DFT results

amorphous In-Ga-Zn oxide (In:Ga:Zn = 1:4:1), Ga atom (neighbours O at 1.78, 1.81 and 1.87 Å; nearest metal Ga at 2.90 Å; 1.55 Å from the defect) at an O vacancy (charge +1; the missing O was bonded to 1 In and 2 Ga; nearest metals Ga at 1.5 Å, Ga at 1.8 Å, In at 2.2 Å, Ga at 3.4 Å and In at 3.4 Å) by HSE06 on r2SCAN geometries (remark: a learned potential made the glass; this form is never the stable one in HSE06) → net s spin on the atom (in its PAW sphere) 0.043 electrons, net p spin on the atom (in its PAW sphere) 0.076 electrons, net d spin on the atom (in its PAW sphere) 0.020 electrons
a 6-atom Ta cluster on TiN(111), with a full layer of O in the places of the next N, unreacted with the surface by DFT (PBEsol) (remark: the same calculation in r2SCAN+rVV10 missed its lab check; a larger cell may hold a lower, longer shape; rests on an intact structure that is metastable against reacting with the surface; an idealized termination) → energy of the heaped or upright form less the flat-lying form -2.61 eV